DFT results

Pd1 Pt1 Sn2 in #31 by HSE06 -> calculated energy band gap 0.00 eV
calcium nitride chloride in #166 by AM05 -> atomic volume 18.7 Å³ per atom
CdI2-type nickel(IV) oxide by HSE06+D3 -> calculated smallest direct gap 2.840 eV
BaSe3 in Cmcm by LDA -> VRH shear modulus G 8.96 GPa, Young's modulus (Voigt–Reuss–Hill average) 24.00 GPa, ν_H 0.339, longitudinal acoustic velocity (polycrystalline average) 2.693 km s⁻¹, v_t (polycrystal) 1.331 km s⁻¹, elastic-constant Debye temperature T_D 142.1 K